First-principles data

According to HSE06, the (10-10) surface of MoVC2 in P-3m1 (7.4 Å film) (remark: doubtful: it includes the strain energy of another functional's geometry) has a surface energy of 2.14 J m⁻².
At the HSE06 level, O7V2Y2 in C2/m shows a magnetization M of 0.18 μ_B/atom.
At the PBEsol level, HgGeTe in P3m1 shows a density of states N(E) averaged over approximately E_F ± 0.4 eV of 0.275 states/eV per atom.
At the HSE06 level, a (100) film of Ti2Pt (about 8 Å thick, with Rh for the outermost Pt) shows a density of states N(E) averaged over approximately E_F ± 0.2 eV of 0.552 states/eV per atom.